Computed values

W2RuNi (space group P4/mmm), Ir substituting for Ru, 1 in 8 / vdW-DF-C09 (remark: doubtful: it includes the strain energy of another functional's geometry) / substitution energy -0.6 eV
L12 FePd₃, Be substitutional on Pd, 1/24 substitution / r²SCAN / substitution energy -0.2 eV
TaMoSi (space group P-62m, hexagonal), As substitutional on Si (6-fold site), 1/9 substitution / PBEsol / substitution energy 0.7 eV
In₄Ga₂P₃As₃ (space group Pm, monoclinic), Zn substitutional on Ga (next to 1 As and 3 P), 1/4 substitution / PET-OMat-S (machine-learned potential) / substitution energy 0.4 eV